## the reaction cyclo[CH2CH2CH2CH2CH]* → cyclo[CH2CH2CH2CHCH]* + H* on Al/Ir-terminated IrAl(110)
RPBE//rev-vdW-DF2 results
E_TS − E_IS, with the adsorbed reactant as initial state: 0.67 eV

## the reaction CH2C(O)CHC(CH)O* → CH2C(O)CHC(C)O* + H* on Ru(0001)
RPBE//rev-vdW-DF2 results
E_TS − E_IS, with the adsorbed reactant as initial state: 0.45 eV

## the reaction CH3CNCH2* → CH3CNCH* + H* on Ni-terminated δ-Ni2Si(100) (axes b < a < c)
rev-vdW-DF2 results
remark: this method missed its lab check
E_TS − E_IS, with the adsorbed reactant as initial state: 0.84 eV

## *Al(C₂H₅) → *Al + *C₂H₅ on Al₃Sc(111), Al/Sc-terminated
rev-vdW-DF2 results
remark: this method missed its lab check
E_TS − E_IS, with the adsorbed reactant as initial state: 1.14 eV

## the reaction Ta(N(CH3)2)(NH2)* → Ta(N(CH3)2)(NH)* + H* on N-terminated ε-TaN(10-11)
rev-vdW-DF2 results
remark: this method missed its lab check
E_TS − E_IS, with the adsorbed reactant as initial state: 0.84 eV

## AlF₃* dissociation to AlF₂* + F* on the CoAl(110) surface exposing both Al and Co
r2SCAN+rVV10//rev-vdW-DF2 results
remark: the same calculation in rev-vdW-DF2 missed its lab check; the slab's lower magnetic state isn't used
E_TS − E_IS, with the adsorbed reactant as initial state: 0.54 eV
transition-state energy referenced to the vapor-phase reactant: -1.51 eV

## decomposition of adsorbed Al(CH₃)₃ to adsorbed Al(CH₃)₂ and adsorbed CH₃ on the Rh(111) surface
optB88-vdW//rev-vdW-DF2 results
remark: the same calculation in rev-vdW-DF2 missed its lab check
E_TS − E_IS, with the adsorbed reactant as initial state: 0.01 eV
transition-state energy referenced to the vapor-phase reactant: -2.15 eV

## bond scission of adsorbed NH₂NH that gives NHNH* and H* on iridium (211)
r2SCAN+rVV10//rev-vdW-DF2 results
remark: the same calculation in rev-vdW-DF2 missed its lab check
E_TS − E_IS, with the adsorbed reactant as initial state: 0.80 eV